{"formula": "low-density a-InGaZnO4 (ρ = 4.75 g/cm³)", "case": "In atom (neighbours O at 2.10, 2.13, 2.16, 2.25 and 2.39 Å; nearest metal Zn at 3.19 Å; 3.67 Å from the defect) at an O vacancy (charge +1; the missing O was bonded to 1 In, 1 Ga and 2 Zn; nearest metals Ga at 2.0 Å, In at 2.1 Å, Zn at 2.7 Å, Zn at 2.8 Å and In at 3.3 Å)", "xc": "HSE06 on r2SCAN geometries", "remark": "a learned potential made the glass; this form is never the stable one in HSE06", "spin-up minus spin-down s-electron count in the atomic PAW sphere [electrons]": 0.028, "p-projected spin density integrated over the atomic PAW sphere [electrons]": 0.020, "net spin of d character in the atom's projector augmented-wave sphere [electrons]": 0.009}
{"formula": "clean monoclinic HfO2(001) slab", "case": "surface Hf atom (bonded to 5 O, and to O of the adsorbate; 0.8 Å below the adsorbate-free surface's top heavy atom; one of 2 alike) beside intact adsorbed Si(OEt)4, surface coverage 0.95 nm⁻²", "xc": "r2SCAN+rVV10", "remark": "the surface is metastable, as it has a lower form; partly dissociated, with a bond stretched by over 18%; at best metastable, as a reacted form is lower", "shortest Hf–O bond length [angstrom]": 1.96, "distance from Hf to its farthest bonded O neighbor [angstrom]": 2.26, "hafnium–oxygen bond distance to the adsorbate [angstrom]": 2.15}
{"formula": "initially bare ZrN(100), after adsorbing 19.1 O per nm²", "case": "0.84 nm² cell", "xc": "r2SCAN+rVV10", "remark": "a rebuilt layer, which a real surface needn't reach; the slab may be too thin", "pre-modification mean Bader charge, lifted surface Zr bonded to 5 added O [e]": 1.99, "mean net Bader charge after modification, lifted surface Zr atoms bonded to 5 added O atoms [e]": 2.54, "avg. Zr–N backbond length, pre-modification (only bonds left intact, raised surface Zr with 5 added O attached) [angstrom]": 2.293, "mean d(Zr–N) of intact back bonds after modification (lifted surface Zr bearing 5 added O) [angstrom]": 2.138}
{"formula": "zircon (ZrSiO4)", "case": "complex formed by nitrogen substituting for oxygen and nitrogen substituting for oxygen (N_O–N_O), charge -1, spin 1/2, about C1 symmetry, nucleus: O with 1 Si at 1.63 Å and 2 Zr at 2.13 to 2.26 Å, 2.81 Å from the atom with the most spin", "xc": "PBEsol on HSE06 geometries", "remark": "this charge is never the stable one", "isotropic hyperfine interaction with the oxygen-17 nucleus [MHz]": -2.74, "electron–nuclear dipolar coupling constant T for ¹⁷O (A∥ = A_iso + 2T) [MHz]": -3.13, "net spin within the atom's Voronoi cell [electrons]": 0.018}
{"formula": "amorphous SiOCN (hydrogen content 11 at.%, cell composition Si40O40N18C10H14)", "case": "reaction Si-C + CH3OH → Si-OCH3 + H-C of one molecule with one Si-C bond, Si–C scission at a site chosen as representative, 1.86 Å bond, target Si bound to 2 O, 1 N and 1 C, leaving-group C to 2 H and 2 Si at 109°, 110° and 112° to the cleaved bond", "xc": "transition-state theory on r2SCAN+rVV10", "remark": "not checked against measurements; the glass is a bond-switching model; no tunnelling or back reaction", "log10 of the pre-exponential factor in s⁻¹ at 900 °C, including the zero-point contribution": 12.3}
{"formula": "4H-SiC(0001) with a single hydrogen atom chemisorbed on each first-layer Si atom", "case": "etch step (*C)SiH3 → *CH + SiH2(g) (SiH2 leaving; once the site has reacted with 2 H2), 0.98 nm² slab model", "xc": "HSE06-D3(BJ)//r2SCAN+rVV10", "remark": "may include the relief of strain in an etched pit; on the hexagonally stacked one of this polytype's two terraces", "calculated post-step slab gap (thin slab, incl. surface states, free of gaseous products) [eV]": 3.41, "vacuum-referenced energy of the slab's highest occupied state after reaction and desorption of any volatile product [eV]": -6.42, "slab LUMO energy vs. vacuum after reaction, with any gas-phase product removed [eV]": -3.01}
{"formula": "amorphous SiO2 with a surface OH density of 4.1 nm⁻²", "case": "band of the O-H stretch of hydrogen-bonded OH bonded to Si (the lower in wavenumber of 2 such; one mode per cell) at the reacting site before the step O-H* + Si(nPr)(OMe)3 → O-Si(OMe)3* + C3H8, A_cell = 1.5 nm²", "xc": "r2SCAN+rVV10", "remark": "not checked against measurements; one small patch, and a learned potential made the glass", "out-of-plane IR intensity per cell [km/mol]": 0.1}
{"formula": "amorphous gallium zinc oxide with an atomic Ga:Zn ratio of 1:1", "case": "O atom (bonded to 2 Ga and 1 Zn; 3.86 Å from the defect) at interstitial H (charge -1; as H on metal; nearest metals Zn at 1.7 Å, Zn at 1.8 Å, Zn at 2.3 Å, Zn at 2.4 Å and Zn at 2.7 Å)", "xc": "HSE06 on r2SCAN geometries", "remark": "such values missed their lab check; a learned potential made the glass; usually not the lowest form at this charge; includes a lasting rearrangement of the glass", "¹⁷O C_Q [MHz]": 5.87}
{"formula": "bare Ir(111)", "case": "ordered monolayer of the alcohol C4H10O (R-OH → RO* + ½ H2, R = butyl), 4.49 molecules per nm², 2 per cell", "xc": "BEEF-vdW on rev-vdW-DF2 geometries", "remark": "this kind of calculation missed its lab check; such changes were mostly too negative", "work function shift relative to the uncoated surface [eV]": -1.07}
{"formula": "gaseous BCl2(OMe)", "case": "name: dichloro(methoxy)borane", "xc": "G0W0@ωB97X-D3(BJ)//ωB97X-D3(BJ)", "ionization energy of occupied level 7, counted from the highest, degenerate levels grouped [eV]": 14.5, "ionization energy of occupied level 8, counted from the highest, degenerate levels grouped [eV]": 16.3, "ionization energy of occupied level 9, counted from the highest, degenerate levels grouped [eV]": 16.7, "ionization energy of occupied level 10, counted from the highest, degenerate levels grouped [eV]": 16.8, "ionization energy of occupied level 11, counted from the highest, degenerate levels grouped [eV]": 18.5}
{"formula": "amorphous HfSiO4 network", "case": "reaction Hf-O + H2S → Hf-SH + H-O of one molecule with one Hf-O bond, for the bond with the lowest-lying transition state identified", "xc": "r2SCAN+rVV10", "remark": "barely checked against measurements; a learned potential made the glass; probably about 0.2 eV too low, to judge by coupled cluster on molecules; the search is unsure in glasses with a metal; the attacked bond doesn't fully break; a higher saddle may lie on the way", "activation energy relative to the molecule's lowest-energy state next to the bond [eV]": 0.72}
{"formula": "single Si vacancy in the near-interface region of Si3N4 on (001)-oriented Si", "case": "site with 4 bonded Si neighbours, 3.8 Å into Si from interface 1", "xc": "HISS", "remark": "one site in one model; the defect moves or rebonds away from this site; includes a wider rearrangement of the stack; the carrier is trapped on other atoms nearby; its rebonding leaves an atom further out short of a bond; not converged with the cell's size; the same calculation in HSE06 missed its lab check", "thermodynamic transition level ε(0/-1) relative to the Si valence band maximum [eV]": 1.03}